Simulation summary

a free-standing (-111) film of 5 cation layers cut from monoclinic (P21/c) Hf0.5Zr0.5O2, Hf and Zr in alternate planes, with 2 H2O taken up on each face per 44 Å² cell by one-shot HSE06 on r2SCAN+rVV10 orbitals and geometries (remark: not checked against measurements; sensitive to the arrangement of H; the k-mesh can miss a band edge) -> bulk-based electron affinity of the surface with the higher vacuum level 1.89 eV, electron affinity measured from the bulk EC to the lower of the two surface vacuum levels 1.83 eV
polar o-phase (Pca21) ZrO₂ (111) film with 4 layers of metal ions and vacuum on both sides, polar axis c, with 4 H2O taken up on each face and 1 × (H⁺ taken off on the positive face and H⁺ added on the negative face) per 46 Å² cell by one-shot HSE06 on r2SCAN+rVV10 orbitals and geometries (remark: not checked against measurements; some molecules are loosely bound and turn easily; sensitive to the arrangement of H; the k-mesh can miss a band edge) -> electron affinity from the bulk CBM at the positive polar surface 1.42 eV, bulk-based EA of the negatively polarized surface 0.63 eV
a free-standing (101) film of 3 cation layers cut from rutile (P42/mnm) TiO2, bare by r2SCAN+rVV10 (remark: not checked against measurements; the k-mesh can miss a band edge) -> EA (bulk band edge, mean of both faces) 4.67 eV
polar o-phase (Pca21) HfO₂ (111) film with 3 layers of metal ions and vacuum on both sides, polar axis c, with 4 H2O taken up on each face and 1 × (H⁺ taken off on the positive face and H⁺ added on the negative face) per 45 Å² cell by r2SCAN+rVV10 (remark: not checked against measurements; the lowest empty level may be a vacuum state; some molecules are loosely bound and turn easily; sensitive to the arrangement of H; the k-mesh can miss a band edge) -> χ (P⁺ surface) 1.36 eV, electron affinity E_vac − EC on the side with negative bound polarization charge 0.48 eV, calculated bandgap energy (counting any surface states) 4.82 eV